Simulation summary

Within r²SCANh, CdZnTe<sub>2</sub> in I-42d is found to have a static permittivity of 10.2.

Within r²SCAN, Sr<sub>2</sub>Ru<sub>3</sub>O<sub>8</sub> in C2/m (remark: with a line 88% as strong at 500 cm⁻¹) is found to have a frequency of the strongest infrared line of 470 cm⁻¹.

The (100) surface of B2 ScAl was studied in r²SCAN+rVV10, where its surface energy equals 1.76 J/m2.

Hf<sub>2</sub>TiN in Immm was studied in r²SCAN, where its root-mean-square Fermi velocity equals 4.26 10⁵ m/s, its plasma frequency along a equals 4.66 eV, its plasma frequency along b equals 2.85 eV and its plasma frequency along c equals 3.09 eV.